Simulation summary

compound & space group & functional & remark & energy of formation [eV per atom] \\
\hline
monoclinic Li2CrI4 & C2/m & HSE06 & - & -1.2 \\
cubic Mn7Si & Fm-3m & PET-OMat-S (machine-learned potential) & - & -0.2 \\
tetragonal TiZnGa2 & P4/mmm & optB86b-vdW & - & -0.4 \\
monoclinic ZnCdHg4Se2Te4 & C2 & HSE06 & - & -0.3 \\
monoclinic Pt3Cu7 & Cm & PBEsol & - & -0.1 \\
MgIn2O4 & Cmce & LAK & doubtful: it includes the strain energy of another functional's geometry & -2.1 \\
orthorhombic LaHfNO2 & Pmma & PBEsol & - & -2.9 \\
tetragonal ScTaRuIn & P4mm & PET-MAD-S 1.6 (machine-learned potential) & - & -0.4 \\